Computed values

a bilayer of GaSe-type Ga2SSe (Se-Ga-Ga-S from the bottom) on SnS2 in AbC BaaB stacking, sites lettered from the bottom, anions in capitals, strained to a common lattice by DFT (LDA) (remark: not checked against measurements) => valence band maximum relative to the vacuum above -6.192 eV, conduction band minimum relative to the vacuum above -5.632 eV
a bilayer of boron phosphide on WSSe (Se-W-S from the bottom) in AbA Cb stacking, sites lettered from the bottom, anions in capitals, strained to a common lattice by r2SCAN+rVV10 (remark: not checked against measurements) => valence band maximum relative to the vacuum above (at K) -5.371 eV, share of the valence band maximum on layer 1 from the bottom 15 %, share of the valence band maximum on layer 2 from the bottom 85 %, conduction band minimum relative to the vacuum above (at K) -4.269 eV, share of the conduction band minimum on layer 1 from the bottom 2 %, share of the conduction band minimum on layer 2 from the bottom 98 %
single-layer α-In2Se3-structured GaInSe3 with atomic planes Se/Ga/Se/In/Se from the bottom up, reversed polarity (4-fold metal at top), cell clamped to the polar one (4-fold metal at bottom) by HSE06 on r2SCAN+rVV10 geometries (remark: not checked against measurements) => valence band maximum relative to the vacuum above (at 0.38 of the way from Γ to M) -5.661 eV, conduction band minimum relative to the vacuum above (at Γ) -3.824 eV
bilayer of H-MoSTe (S-Mo-Te from the bottom) in AbA BcB stacking, sites labeled bottom to top, uppercase for anions and lowercase for cations by r2SCAN+rVV10 (remark: not checked against measurements; rough, as the gap is nearly or fully closed) => valence band maximum relative to the vacuum above (at Γ) -3.453 eV, share of the valence band maximum on layer 1 from the bottom 98 %, share of the valence band maximum on layer 2 from the bottom 2 %, conduction band minimum relative to the vacuum above (at K) -3.446 eV, share of the conduction band minimum on layer 1 from the bottom 0.00 %, share of the conduction band minimum on layer 2 from the bottom 100 %
4L GaSe (AbbA/CaaC/AbbA/BaaB), sites labeled bottom to top, uppercase for anions and lowercase for cations by rev-vdW-DF2 (remark: not checked against measurements) => valence band maximum relative to the vacuum above -5.437 eV, conduction band minimum relative to the vacuum above -4.409 eV
bilayer of SnSSe (S-Sn-Se from the bottom) on SnSSe (Se-Sn-S from the bottom) in AcB CbA stacking, sites labeled bottom to top, uppercase for anions and lowercase for cations by r2SCAN+rVV10 (remark: not checked against measurements) => valence band maximum relative to the vacuum above (at 0.08 of the way from Γ to M) -6.374 eV, share of the valence band maximum on layer 1 from the bottom 50 %, share of the valence band maximum on layer 2 from the bottom 50 %, conduction band minimum relative to the vacuum above (at M) -5.269 eV, share of the conduction band minimum on layer 1 from the bottom 50 %, share of the conduction band minimum on layer 2 from the bottom 50 %
an α-In2Se3-type monolayer of Ga2SSe2 (S-Ga-Se-Ga-Se from the bottom), relaxed from a polar start, fourfold metal below and sixfold above by DFT-PBEsol (remark: not checked against measurements) => valence band maximum relative to the vacuum above -5.865 eV, conduction band minimum relative to the vacuum above -5.191 eV
parallel bilayer of CdI2-type ZnBr2 on GaSe in AbbA CaB stacking, stacking sequence read from the bottom up, capital letters denote anions, lattice-matched by strain by optB86b-vdW (remark: not checked against measurements) => valence band maximum relative to the vacuum above -5.855 eV, conduction band minimum relative to the vacuum above -3.956 eV
a bilayer of SnSSe (S-Sn-Se from the bottom) on SnS2 in AbC AbC stacking, sites lettered from the bottom, anions in capitals, strained to a common lattice by rev-vdW-DF2 with spin-orbit coupling (remark: not checked against measurements) => valence band maximum relative to the vacuum above (at Γ) -5.900 eV, share of the valence band maximum on layer 1 from the bottom 0.00 %, share of the valence band maximum on layer 2 from the bottom 100 %, conduction band minimum relative to the vacuum above (at M) -5.267 eV, share of the conduction band minimum on layer 1 from the bottom 36 %, share of the conduction band minimum on layer 2 from the bottom 64 %
AbA/BcB/CaC/AbA/BcB/AbA-stacked 6-layer WSe2, sites labeled bottom to top, uppercase for anions and lowercase for cations by DFT (LDA) (remark: not checked against measurements) => valence band maximum relative to the vacuum above -5.049 eV, conduction band minimum relative to the vacuum above -4.172 eV
6-layer stack of BN in Ab Bc Ca Bc Ca Ab stacking, sites labeled bottom to top, uppercase for anions and lowercase for cations by DFT (LDA) (remark: not checked against measurements) => valence band maximum relative to the vacuum above -5.690 eV, conduction band minimum relative to the vacuum above -1.782 eV
single-layer GaS covered by an antiparallel MgCl2 monolayer in the AbbA BaC arrangement, stacking sequence read from the bottom up, capital letters denote anions, lattice-matched by strain by rev-vdW-DF2 with spin-orbit coupling (remark: not checked against measurements) => valence band maximum relative to the vacuum above (at 0.25 of the way from Γ to K) -6.305 eV, share of the valence band maximum on layer 1 from the bottom 97 %, share of the valence band maximum on layer 2 from the bottom 3 %, conduction band minimum relative to the vacuum above (at Γ) -3.912 eV, share of the conduction band minimum on layer 1 from the bottom 98 %, share of the conduction band minimum on layer 2 from the bottom 2 %
Janus monolayer SnGeSe2 of SnS type with Ge–Se in the top sublayer and Sn–Se in the bottom sublayer, optimized from a polar starting geometry by DFT-r2SCAN (remark: not checked against measurements) => valence band maximum relative to the vacuum above -5.190 eV, conduction band minimum relative to the vacuum above -3.736 eV
an α-In2Se3-type monolayer of Al2SeTe2 (Se-Al-Te-Al-Te from the bottom), the polar form is the one with its fourfold metal below, in the reversed form with its fourfold metal above, on the polar form's lattice by HSE06 on r2SCAN+rVV10 geometries (remark: not checked against measurements) => valence band maximum relative to the vacuum above (at Γ) -4.525 eV, conduction band minimum relative to the vacuum above (at 0.96 of the way from Γ to M) -2.960 eV
a parallel bilayer of GaS in AbbA BccB stacking, under a vertical pressure of 1 GPa, sites lettered from the bottom, anions in capitals by r2SCAN+rVV10 (remark: not checked against measurements) => valence band maximum relative to the vacuum above (at 0.13 of the way from Γ to K) -6.117 eV, share of the valence band maximum on layer 1 from the bottom 49 %, share of the valence band maximum on layer 2 from the bottom 51 %, conduction band minimum relative to the vacuum above (at M) -3.828 eV, share of the conduction band minimum on layer 1 from the bottom 49 %, share of the conduction band minimum on layer 2 from the bottom 51 %
PtSe2-supported SnSSe layer (S-Sn-Se bottom to top) in AbC AbC registry, stacking sequence read from the bottom up, capital letters denote anions, lattice-matched by strain by optB86b-vdW (remark: not checked against measurements) => valence band maximum relative to the vacuum above -5.393 eV, conduction band minimum relative to the vacuum above -5.178 eV
antiparallel bilayer of CdI2-type ZnCl2 on GaS in AbbA CbA stacking, stacking sequence read from the bottom up, capital letters denote anions, lattice-matched by strain by r2SCAN+rVV10 (remark: not checked against measurements) => valence band maximum relative to the vacuum above (at 0.27 of the way from Γ to K) -6.406 eV, share of the valence band maximum on layer 1 from the bottom 97 %, share of the valence band maximum on layer 2 from the bottom 3 %, conduction band minimum relative to the vacuum above (at M) -3.641 eV, share of the conduction band minimum on layer 1 from the bottom 95 %, share of the conduction band minimum on layer 2 from the bottom 5 %
vertical heterostructure of one PtS2 monolayer on one polar α-In2Se3-type Al2Te3 monolayer, 2×2 PtS2 on the octahedral side of a √3×√3 polar layer strained to match, 30° twist, P away from PtS2 by rev-vdW-DF2 with spin-orbit coupling (remark: not checked against measurements) => valence band maximum relative to the vacuum above (at 0.40 of the way from Γ to K in the supercell's folded zone) -5.868 eV, share of the valence band maximum on layer 1 from the bottom 96 %, share of the valence band maximum on layer 2 from the bottom 4 %, conduction band minimum relative to the vacuum above (at 0.25 of the way from M to K in the supercell's folded zone) -5.107 eV, share of the conduction band minimum on layer 1 from the bottom 86 %, share of the conduction band minimum on layer 2 from the bottom 14 %
AgSbP2S6 monolayer isostructural with monolayer CuInP2S6, optimized from a polar starting geometry by DFT-r2SCAN (remark: not checked against measurements; it has no polar well) => valence band maximum relative to the vacuum above -6.079 eV, conduction band minimum relative to the vacuum above -4.136 eV
bilayer MoSSe with the S–S interface (Se–Mo–S/S–Mo–Se) and AbA BcB stacking, biaxially strained by -4%, stacking written from the bottom layer up, anion sites capitalized by DFT (LDA) (remark: not checked against measurements) => valence band maximum relative to the vacuum above -5.090 eV, conduction band minimum relative to the vacuum above -4.103 eV
a bilayer of GaSe-type GaInS2 (S-Ga-In-S from the bottom) on PtSe2 in AbC AccA stacking, sites lettered from the bottom, anions in capitals, strained to a common lattice by HSE06 on r2SCAN+rVV10 geometries (remark: not checked against measurements) => valence band maximum relative to the vacuum above (at 0.24 of the way from Γ to K) -6.438 eV, share of the valence band maximum on layer 1 from the bottom 73 %, share of the valence band maximum on layer 2 from the bottom 27 %, conduction band minimum relative to the vacuum above (at 0.44 of the way from Γ to M) -4.482 eV, share of the conduction band minimum on layer 1 from the bottom 96 %, share of the conduction band minimum on layer 2 from the bottom 4 %
Al2Te3 (monolayer, structure type α-In2Se3), relaxed from polar initial positions, fourfold metal on the lower side, sixfold on the upper by DFT-PBEsol (remark: not checked against measurements) => valence band maximum relative to the vacuum above -5.538 eV, conduction band minimum relative to the vacuum above -4.697 eV
bilayer of GaSe-type GaInS2 (S-Ga-In-S from the bottom) in AbbA CbbC stacking, sites labeled bottom to top, uppercase for anions and lowercase for cations by rev-vdW-DF2 with spin-orbit coupling (remark: not checked against measurements) => valence band maximum relative to the vacuum above (at 0.21 of the way from Γ to K) -6.527 eV, share of the valence band maximum on layer 1 from the bottom 30 %, share of the valence band maximum on layer 2 from the bottom 70 %, conduction band minimum relative to the vacuum above (at Γ) -5.215 eV, share of the conduction band minimum on layer 1 from the bottom 75 %, share of the conduction band minimum on layer 2 from the bottom 25 %
bilayer of MoSiGeN4 (N-Si-N-Mo-N-Ge-N from the bottom) on MoSi2N4 in AbBcBbA BaAcAaB stacking, stacking sequence read from the bottom up, capital letters denote anions, lattice-matched by strain by optB86b-vdW (remark: not checked against measurements) => valence band maximum relative to the vacuum above -5.974 eV, conduction band minimum relative to the vacuum above -4.468 eV